* Hf3MoRu2 [P4/mmm, no. 123]: RPA@r2SCAN E_form -0.54 eV per atom
* CoPtCu [P4/nmm]: LDA E_form -0.05 eV per atom
* Sn2Si3C4Ge [I-4m2, no. 119]: HSE06 E_form 0.44 eV per atom
* SrMgPtGe2 [I-4m2, no. 119]: WC (remark: doubtful: it includes the strain energy of another functional's geometry) E_form -0.67 eV per atom
* Sc2InAl3N6 [P3m1, no. 156]: r²SCAN E_form -1.32 eV per atom
* La2RuGe [Amm2]: r²SCAN E_form -0.63 eV per atom
* Y6ZnGeN8 [P-42m, no. 111]: PET-OMAD-S (machine-learned potential) E_form -1.14 eV per atom
* Pb2Hg2Se3Te [P3m1, no. 156]: GGA-PBEsol E_form -0.20 eV per atom
* Ga4AlP2BiSb2 [Cm]: HSE06 E_form -0.28 eV per atom
* cubic cesium silver antimony bromide: r²SCAN E_form -1.36 eV per atom
* Hf2PdAg3 [P4mm, no. 99]: GGA-PBEsol E_form -0.29 eV per atom
* GaAl4N3As2 [R3m, no. 160]: r²SCAN E_form -0.80 eV per atom
* Mg2Rh2P [P4/mbm, no. 127]: r2SCAN+SOC E_form -0.66 eV per atom
* HfTi3N4 [I4/mmm, no. 139]: r2SCAN+D3(BJ) E_form -1.98 eV per atom
* PbCd2SeTe2 [P3m1, no. 156]: vdW-DF2 E_form -0.40 eV per atom
* BaSr2CaSe4 [P2/m, no. 10]: SG4 (remark: doubtful: it includes the strain energy of another functional's geometry) E_form -1.97 eV per atom